DFT results

When the (110) surface of Ca3Mg4Sc (P4/mmm, tetragonal) (5.3 Å film) is calculated with HSE06, the calculated band gap is 0.0 eV.